Compound  Case  Theory  Remark  Common logarithm of the fraction of sites occupied by the intact molecule at equilibrium at 250 °C, disregarding reactions
methylated amorphous SiO2 (a model of SiOCH), with 2.8 Si-CH3 and 1.4 OH per nm²  tricarbonyl(trimethylenemethane)ruthenium adsorbed on a full inhibitor layer of acetic acid (bound by AcOH + OH* → C2H3O2* + H2O; 0.7 per nm²), 1.45 nm² cell, gas at 10 Pa  transition-state theory on r²SCAN+rVV10  not checked against measurements; one patch of a glass that a learned potential made; the slab may have a lower form; with estimated vibrations  -9.4